Computed values

According to r2SCAN-L, Sr2IrO3 (space group Immm) has a volume per atom of 15.3 Å3/atom.

According to PET-OMat-S (machine-learned potential), Ca3CoC4 (space group C2/m) ((100) in-plane biaxial strain of -1%) (remark: doubtful: it relaxed to a cell whose proportions differ from the given one's by over 8%) has a volume per atom of 15.3 Å3/atom.

According to HSE06, HfZrO (space group P3m1) has a volume per atom of 15.6 Å3/atom.

At the r²SCAN level, ordered ZnS0.75Te0.25 (space group P-4m2) shows a volume per atom of 21.6 Å3/atom.

At the r²SCAN level, NbRu2Pt (space group P4/mmm) shows a volume per atom of 14.8 Å3/atom.

According to MS1, AgInSiSe4 (space group I-4) has a volume per atom of 26.5 Å3/atom.

According to HSE06, La2Ni2Al (space group Immm) has a volume per atom of 20.9 Å3/atom.

According to SOGGA, CsKPdGe2 (space group P-6m2) ((10-10) in-plane biaxial strain of +1%) has a volume per atom of 41.2 Å3/atom.